LDA run on Sr2MgS3 (strontium magnesium sulfide) in No. 164 finished: hole effective mass (harmonic mean over directions) = 0.473 m0
PBEsol+D3(BJ) run on BiTe2 (bismuth telluride) in No. 12, 2D sheet, 3-layer-thick film finished: hole effective mass (harmonic mean over directions) = 0.131 m0
SCAN+rVV10 run on In2SnMoO8 (indium tin molybdenum oxide) in No. 65 finished: hole effective mass (harmonic mean over directions) = 1.815 m0
mBEEF run on Y2Se3 in C2/c (remark: doubtful) finished: hole effective mass (harmonic mean over directions) = 0.579 m0
r²SCAN run on scandium vanadate in No. 13 (remark: doubtful) finished: hole effective mass (harmonic mean over directions) = 1.451 m0
GLLB-SC run on ZnSe in R-3m finished: hole effective mass (harmonic mean over directions) = 0.466 m0; vs measured: ZnSe (zincblende, F-43m): hole mass 0.6 m_e (300 K)
r²SCAN+D3(BJ)-ATM run on Li3KCs2Se3O12 in No. 44 (remark: doubtful) finished: hole effective mass (harmonic mean over directions) = 2.494 m0
AM05 run on MgZnSnO4 in Imma (remark: doubtful) finished: hole effective mass (harmonic mean over directions) = 1.583 m0
r²SCAN run on TiTl2Cl2Br4 in No. 12 (remark: doubtful) finished: hole effective mass (harmonic mean over directions) = 0.881 m0
rev-vdW-DF2 run on Al2SrGe2O8 in No. 147 (remark: doubtful) finished: hole effective mass (harmonic mean over directions) = 5.762 m0
TASK run on ordered In0.2Al0.8P0.2Sb0.8 in No. 82 finished: hole effective mass (harmonic mean over directions) = 0.270 m0
HSEsol run on YGaN2 (yttrium gallium nitride) in No. 156 (remark: doubtful) finished: hole effective mass (harmonic mean over directions) = 1.498 m0
r²SCAN+rVV10 run on β-V2O5 in P21/m finished: hole effective mass (harmonic mean over directions) = 2.768 m0
r²SCAN run on ordered Mg0.4Zn0.6S0.4Te0.6 in No. 160 finished: hole effective mass (harmonic mean over directions) = 0.330 m0
GLLB-SC run on Mg4SeSTe2 in I-4 finished: hole effective mass (harmonic mean over directions) = 0.853 m0
PBEsol run on ordered Cs1.5KLi0.5Bi in No. 166 (remark: doubtful) finished: hole effective mass (harmonic mean over directions) = 1.323 m0
mBEEF run on YCuOSe in P4/nmm finished: hole effective mass (harmonic mean over directions) = 0.718 m0
LAK run on Ba2SrMgSi2 (barium strontium magnesium silicide) in No. 26 finished: hole effective mass (harmonic mean over directions) = 0.531 m0
r²SCAN run on Cd4AlGa3As4S4 in R3m finished: hole effective mass (harmonic mean over directions) = 0.184 m0, alloy formation enthalpy from the R3m parent compounds CdGaAsS and CdAlAsS = 0.649 meV atom⁻¹
r²SCAN+D3(BJ) run on In2AlGa3Te5Se in Cm finished: hole effective mass (harmonic mean over directions) = 0.409 m0, alloy formation enthalpy from the Cm parent compounds In2Ga4Te5Se and In2Al4Te5Se = -0.360 meV atom⁻¹
r²SCAN run on cesium tellurate in No. 139 (remark: doubtful) finished: hole effective mass (harmonic mean over directions) = 1.725 m0
BEEF-vdW run on intermetallic RbLi2AcBi2 in No. 164 finished: hole effective mass (harmonic mean over directions) = 0.195 m0
PBEsol run on SrBi2O6 in P-31m finished: hole effective mass (harmonic mean over directions) = 3.651 m0
r²SCAN run on PbCoO6At in No. 149 finished: hole effective mass (harmonic mean over directions) = 2.001 m0
r²SCAN+D3(BJ) run on ordered Hf0.5Zr0.5S1.5Se0.5 in No. 12, 2D sheet, 1L finished: hole effective mass (harmonic mean over directions) = 0.246 m0
r²SCAN run on Hg2Zn2Cd2S5Te in No. 1 finished: hole effective mass (harmonic mean over directions) = 0.285 m0, alloy formation enthalpy from the P3 parent compounds Cd2Zn4S5Te and Cd2Hg4S5Te = 3.595 meV atom⁻¹
PBEsol run on Na4TlI5 (sodium thallium iodide) in No. 71 finished: hole effective mass (harmonic mean over directions) = 0.592 m0, shear modulus (VRH average) = 8.26 GPa, VRH-averaged elastic modulus E = 21.32 GPa, ν (Hill average) = 0.291, longitudinal acoustic velocity (polycrystalline average) = 2.509 km/s
r²SCAN run on InGaAl6P4As4 in Imm2 finished: hole effective mass (harmonic mean over directions) = 0.274 m0, alloy formation enthalpy from the Amm2 parent compounds InAl3P2As2 and GaAl3P2As2 = 2.440 meV atom⁻¹
rMS-RPBEl run on Rb2SrSn2Se4 (rubidium strontium tin selenide) in No. 12 (remark: doubtful) finished: hole effective mass (harmonic mean over directions) = 0.613 m0
PBEsol run on intermetallic Ti4Au4AlTl3 in No. 215 finished: hole effective mass (harmonic mean over directions) = 1.156 m0, shear modulus (VRH average) = 40.50 GPa, VRH-averaged elastic modulus E = 108.9 GPa, highest phonon frequency at q = 0 for the cell used in the calculation = 298.2 cm⁻¹, alloy formation enthalpy from the F-43m parent compounds TiAuAl and TiAuTl = -8.278 meV atom⁻¹, ν (Hill average) = 0.345
GLLB-SC run on ordered Hf0.25Zr0.75S2 in No. 10 finished: hole effective mass (harmonic mean over directions) = 0.881 m0
PBEsol run on gallium trifluoride in No. 166 (remark: doubtful) finished: hole effective mass (harmonic mean over directions) = 2.436 m0